{"compound": "Au6Zn8Sn", "space_group": "No. 148", "system": "N_i (q = 0), 30-atom supercell, referenced to the pure elements", "method": "GAM", "remark": "doubtful: it includes the strain energy of another functional's geometry", "defect formation energy [eV]": 1.54}
{"compound": "MgB2GeO6", "space_group": "No. 148", "system": "v_B (q = 0), 40-atom supercell, referenced to the pure elements", "method": "DFT-r2SCAN", "defect formation energy [eV]": 10.70}
{"compound": "La9ScSn2", "space_group": "No. 123", "system": "La_i (q = 0), 24-atom supercell, referenced to the pure elements", "method": "DFT-r2SCAN", "defect formation energy [eV]": 1.23}
{"compound": "Y2Ni4ZnAs3", "space_group": "P-4m2", "system": "neutral Ni vacancy (site 1 of 3), 30-atom cell, from the pure elements", "method": "MACE-MPA-0 (machine-learned potential)", "defect formation energy [eV]": 0.64}
{"compound": "Ta3InB2", "space_group": "No. 194", "system": "v_In (q = 0), 36-atom supercell, referenced to the pure elements", "method": "DFT-PBEsol", "defect formation energy [eV]": 3.42}
{"compound": "Zr3TaTe8", "space_group": "R-3m", "system": "neutral Zr vacancy, 24-atom cell, from the pure elements", "method": "optB88-vdW", "remark": "doubtful: it includes the strain energy of another functional's geometry", "defect formation energy [eV]": 4.03}
{"compound": "Ag2GaGeTe4", "space_group": "I-4", "system": "neutral Ga vacancy, 32-atom cell, from the pure elements", "method": "DFT-r2SCAN", "defect formation energy [eV]": 0.13}
{"compound": "Zr3Pd4Sb4", "space_group": "No. 121", "system": "v_Zr (q = 0) (site 2 of 2), 33-atom supercell, referenced to the pure elements", "method": "DFT-r2SCAN", "defect formation energy [eV]": 3.89}
{"compound": "ordered ZnS0.25Se0.75", "space_group": "No. 156", "system": "Cu_i (q = 0), 32-atom supercell, referenced to the pure elements", "method": "DFT-r2SCAN", "defect formation energy [eV]": 2.87}
{"compound": "BaZnIn", "space_group": "No. 12", "system": "Zn_i (q = 0), 24-atom supercell, referenced to the pure elements", "method": "DFT-PBEsol", "defect formation energy [eV]": 0.95}
{"compound": "SnSi5C3Ge3", "space_group": "No. 25", "system": "v_C (q = 0) (site 3 of 3), 48-atom supercell, referenced to the pure elements", "method": "DFT-HSE06", "remark": "doubtful: it includes the strain energy of another functional's geometry", "defect formation energy [eV]": 1.10}
{"compound": "Rb2KPdF6", "space_group": "I4/m, No. 87", "system": "neutral antisite K on the Rb sublattice, 30 atoms per supercell, pure elements as reference", "method": "DFT-PBEsol", "defect formation energy [eV]": 0.08}
{"compound": "TiSi7C8", "space_group": "Cm", "system": "neutral C vacancy (site 1 of 8), 32-atom cell, from the pure elements", "method": "DFT-PBEsol", "defect formation energy [eV]": 3.85}
{"compound": "MgHg4STe4", "space_group": "Imm2", "system": "neutral S vacancy, 50-atom cell, from the pure elements", "method": "DFT-PBEsol", "defect formation energy [eV]": 1.82}
{"compound": "Zr5P2Se4", "space_group": "No. 12", "system": "P_Se (q = 0) (6-fold site), 33-atom supercell, referenced to the pure elements", "method": "DFT-r2SCAN", "remark": "doubtful: it includes the strain energy of another functional's geometry", "defect formation energy [eV]": -0.07}
{"compound": "Na2SO3", "space_group": "No. 147", "system": "v_S (q = 0), 36-atom supercell, referenced to the pure elements", "method": "mBEEF", "remark": "doubtful: it includes the strain energy of another functional's geometry", "defect formation energy [eV]": 9.86}
{"compound": "NbW3S6Se2", "space_group": "No. 156", "system": "v_W (q = 0) (site 3 of 3), 48-atom supercell, referenced to the pure elements", "method": "rVV10", "defect formation energy [eV]": 4.53}
{"compound": "ScHf3Al8", "space_group": "P3m1", "system": "neutral Al vacancy (site 2 of 4), 36-atom cell, from the pure elements", "method": "DFT-r2SCAN", "defect formation energy [eV]": 2.24}
{"compound": "SnSi6", "space_group": "No. 12", "system": "v_Si (q = 0) (site 2 of 6), supercell of 42 atoms, under tin-rich conditions", "method": "DFT-r2SCAN", "remark": "doubtful", "defect formation energy [eV]": 3.37}
{"compound": "Sc5Pd4Si6", "space_group": "C2/m", "system": "neutral Si vacancy (next to 2 Pd, 6 Sc and 1 Si), 30-atom cell, from the pure elements", "method": "DFT-r2SCAN", "defect formation energy [eV]": 3.10}
{"compound": "Mg3ZrAu2", "space_group": "Pmc21", "system": "neutral Au-on-Mg antisite (next to 5 Au, 4 Mg and 4 Zr), 24-atom cell, from the pure elements", "method": "DFT-r2SCAN", "remark": "doubtful: it includes the strain energy of another functional's geometry", "defect formation energy [eV]": -0.24}
{"compound": "Ir2Ga", "space_group": "No. 10", "system": "v_Ga (q = 0), supercell of 24 atoms, under gallium-rich conditions", "method": "rev-vdW-DF2", "remark": "doubtful: it includes the strain energy of another functional's geometry", "defect formation energy [eV]": 2.24}
{"compound": "ScGe3", "space_group": "No. 63", "system": "B_i (q = 0), supercell of 32 atoms, under scandium-rich conditions", "method": "DFT-PBEsol", "defect formation energy [eV]": 1.31}
{"compound": "Ca3SbBr3", "space_group": "Pm-3m", "system": "neutral Br-on-Sb antisite, 28-atom cell, from the pure elements", "method": "DFT-HSE06", "remark": "doubtful: it includes the strain energy of another functional's geometry", "defect formation energy [eV]": 1.79}
{"compound": "NbW3S6Te2", "space_group": "Cm", "system": "neutral S vacancy (site 4 of 6), 24-atom cell, from the pure elements", "method": "MS0", "remark": "doubtful: it includes the strain energy of another functional's geometry", "defect formation energy [eV]": 3.52}
{"compound": "ordered In0.375Ga0.125Al0.5N", "space_group": "No. 81", "system": "v_N (q = 0) (next to 2 Al, 1 Ga and 1 In), 32-atom supercell, referenced to the pure elements", "method": "BEEF-vdW", "remark": "doubtful: it includes the strain energy of another functional's geometry", "defect formation energy [eV]": 3.47}
{"compound": "Au2AgZn", "space_group": "No. 123", "system": "N_i (q = 0), 32-atom supercell, referenced to the pure elements", "method": "DFT-PBEsol", "defect formation energy [eV]": 2.83}
{"compound": "Zr2MoAu", "space_group": "P4/mmm", "system": "neutral Mo vacancy, 32-atom cell, from the pure elements", "method": "DFT-r2SCAN", "defect formation energy [eV]": 1.44}
{"compound": "Ta2W2VC5", "space_group": "No. 139", "system": "Va_W (q = 0), 50-atom supercell, referenced to the pure elements", "method": "BEEF-vdW", "remark": "doubtful: it includes the strain energy of another functional's geometry", "defect formation energy [eV]": 1.11}
{"compound": "ordered CdS0.4Se0.4Te0.2", "space_group": "No. 1", "system": "v_Cd (q = 0) (next to 3 S and 1 Se), 30-atom supercell, referenced to the pure elements", "method": "DFT-r2SCAN", "remark": "doubtful", "defect formation energy [eV]": 3.96}
{"compound": "MgPd7Sb2As2", "space_group": "No. 12", "system": "B_i (q = 0), 48-atom supercell, referenced to the pure elements", "method": "PET-OMAD-S (machine-learned potential)", "defect formation energy [eV]": 0.74}
{"compound": "MgCrF6", "space_group": "No. 149", "system": "v_F (q = 0), 24-atom supercell, referenced to the pure elements", "method": "DFT-r2SCAN", "defect formation energy [eV]": 2.85}